Crystal  Symmetry  Case  Functional  Isotropic part of the nitrogen-14 hyperfine tensor [MHz]  ¹⁴N dipolar HFCC A_dip (A∥ = A_iso + 2A_dip) [MHz]  ¹⁴N quadrupole coupling constant e²qQ/h [MHz]  Asymmetry parameter of the electric-field-gradient (EFG) tensor  Site spin magnetisation (Voronoi-cell integration) [electrons]  net s-electron spin within the atom's projector augmented-wave sphere [electrons]
β-Si3N4  P63/m  Ge on Si's site next to a vacancy of N, charge 0, spin 1/2, on the N site with 3 Si at a mean 1.73 Å, about Cs symmetry, nucleus: N with 3 Si at 1.71 to 1.72 Å, 4.69 Å from the atom with the most spin  DFT-HSE06  23.7  4.24  -2.07  0.21  0.082  0.008